- CdGaBiTe (space group R3m): optB88-vdW E_form -0.17 eV atom⁻¹
- orthorhombic NbAg3S2Se2 (space group Cmm2): RS-DDH calculated Eg^dir 2.969 eV
- cubic tungsten (space group Fd-3m), +2.25% biaxial strain parallel to (001), zero out-of-plane strain: HSE06 density of electronic states g(E) within roughly 0.2 eV on either side of the Fermi level 0.904 states/eV per atom
- Ta3W13 (space group Amm2), at 2.5 GPa: r2SCAN d_max from Ta to its first coordination shell 2.794 angstrom, volume change -0.830 %
- tetragonal Hf3Ba4Se10 (space group I4/mmm): r2SCAN ρ_calc 6.215 g/cm^3, nearest-neighbor distance averaged over all atoms 2.793 angstrom, cell length a 5.198 angstrom, cell parameter along the c axis 37.07 angstrom, average first-shell bond length around the Se site 2.614 angstrom
- C5H5Cl3Ti (space group P21/m), at 2 GPa: rVV10 (remark: doubtful) hole effective mass mh* harmonically averaged over directions 3.880 mₑ
- chalcopyrite copper gallium disulfide (space group I-42d), -3% strain along [110], no Poisson relaxation: PBEsol calculated bandgap energy 0.86 eV; vs experiment: unstrained CuGaS2 (chalcopyrite, I-42d): band gap 2.38 eV (298 K)
- hexagonal AuLaSi (space group P63mc), same cell size and shape as LaAuGe: PBEsol nearest-neighbor distance averaged over all atoms 2.784 angstrom, average of the 3 shortest interatomic distances from the Si site 2.598 angstrom